Ni$_6$AlSe$_2$ (I$\bar{4}$m2, #119), no spin; GGA-PBE; mean atomic volume 13.9 Å³ per atom
Ca$_3$B$_2$N$_4$ (Immm, #71), no spin; r²SCAN; density 2.69 g/cm³; cohesive energy of the solid 5.47 eV/atom [measured: Ca3B2N4 (β, cubic, Im-3m): density 2.511 g/cm³ (calculated from X-ray cell)]
MnTiF6 (R-3); r²SCAN+U; mean atomic volume 14.0 Å³ per atom
LaHTe (P$\bar{6}$m2, #187); derived from r²SCAN and from the RPA on formation and cohesion (on PBE's orbitals); random-phase approximation (RPA) correction to the energy of formation 0.09 eV/atom
PbGd$_2$Te$_4$ (P2/m, #10); r²SCAN+rVV10; calculated electronic band gap 1.35 eV [measured: PbGd2Te4 (phase not stated): band gap 0.46 eV]
GdCdAlTiO$_6$ (P$\bar{1}$, #2); r²SCAN+U; E$_{form}$ -3.11 eV/atom
LuBiSe$_3$ (C2/m, #12); HSE; calculated electronic band gap 1.71 eV
Pa2OsAs (R-3m); GGA-PBEsol; E$_{form}$ -0.59 eV/atom